Calculated properties

near-interfacial regular Si-O bond in model 2 of the amorphous SiO2/InGaZnO4 stack, both layers being amorphous, 2.1 Å into the amorphous SiO2 from interface 1, total charge 0, reaction: Si-O + HCl → Si-Cl + H-O by HISS (remark: one path at one site in one model; may include a change elsewhere in the stack; not checked against measurements) => energy of the reaction-path starting point relative to the neutral site and HCl at infinite separation 1.02 eV, ETS relative to neutral site + HCl(g) 2.70 eV, FS energy referenced to the separated reactants, neutral site and gas-phase HCl 2.34 eV